ordered Hf0.5Ti1.5SnC3 [P3m1]
functional: PBEsol
stiffness matrix element C33: 236.5 GPa
stiffness matrix element C44: 40.57 GPa
Poisson's ratio (Voigt–Reuss–Hill average): 0.346
longitudinal wave velocity of the polycrystalline aggregate: 6.104 km/s
polycrystalline transverse sound velocity: 2.965 km/s
ΘD (elastic): 408.3 K